According to ωB97M-V/SMD//B3LYP-D4 with no outer waters and a literature proton hydration energy, the aqueous half-reaction [Cu(SO3)(H2O)3] + e⁻ ⇌ [Cu(SO3)(H2O)]⁻ + 2 H2O (ligand, in any protonation state: sulfite) (remark: this method missed its lab check; the method's mean absolute error on like measurements is 0.49 V) has a standard reduction potential E° versus the standard hydrogen electrode of 0.32 V.
According to ωB97M-V/SMD//B3LYP-D4 with 12 explicit outer waters, the aqueous half-reaction [CeF5(H2O)2]⁻ + e⁻ ⇌ [CeF5(H2O)]²⁻ + H2O (remark: the method's mean absolute error on like measurements is 0.19 V) has a standard reduction potential E° versus the standard hydrogen electrode of 0.67 V.
At the ωB97M-V/C-PCM//B3LYP-D4 with no outer waters and a literature proton hydration energy level, the aqueous half-reaction [VO2Cl(OH)]⁻ + H2O + e⁻ ⇌ [VOCl(OH)3]²⁻ (remark: the same calculation in ωB97M-V/SMD missed its lab check) shows a standard reduction potential E° versus the standard hydrogen electrode of -0.18 V.
According to LC-ωPBE-D3(BJ)/SMD//B3LYP-D4 with no outer waters and a literature proton hydration energy, the aqueous half-reaction [Cu(NO3)(H2O)5]⁺ + e⁻ ⇌ [Cu(NO3)(H2O)3] + 2 H2O (ligand, in any protonation state: nitrate) (remark: the same calculation in ωB97M-V/SMD missed its lab check; the method's mean absolute error on like measurements is 0.44 V) has a standard reduction potential E° versus the standard hydrogen electrode of 0.73 V.
At the ωB97M-V/C-PCM//B3LYP-D4 with no outer waters level, the aqueous half-reaction [RuF(OH)4(H2O)]⁻ + H⁺ + e⁻ ⇌ [RuF(OH)3(H2O)2]⁻ (remark: the same calculation in ωB97M-V/SMD missed its lab check) shows a standard reduction potential E° versus the standard hydrogen electrode of 0.40 V.
At the ωB97M-V/C-PCM//B3LYP-D4 with no outer waters and a literature proton hydration energy level, the aqueous half-reaction [Ti(OH)(H2O)5]³⁺ + e⁻ ⇌ [Ti(OH)(H2O)5]²⁺ (remark: the same calculation in ωB97M-V/SMD missed its lab check) shows a standard reduction potential E° versus the standard hydrogen electrode of 1.96 V.
At the PBE0-D3(BJ)/SMD//B3LYP-D4 with 12 explicit outer waters level, the aqueous half-reaction [CrO2F3(OH)]²⁻ + 3 H⁺ + 3 e⁻ ⇌ [CrF3(OH)2(H2O)]²⁻ (remark: the method's mean absolute error on like measurements is 0.19 V) shows a standard reduction potential E° versus the standard hydrogen electrode of 1.87 V.
At the ωB97M-V/SMD//B3LYP-D4 with 12 explicit outer waters plus a DLPNO-CCSD(T) correction found without them level, the aqueous half-reaction [SnCl(OH)3(H2O)2] + 2 H⁺ + 2 e⁻ ⇌ [SnCl(OH)(H2O)2] + 2 H2O (remark: the method's mean absolute error on like measurements is 0.09 V) shows a standard reduction potential E° versus the standard hydrogen electrode of 0.07 V.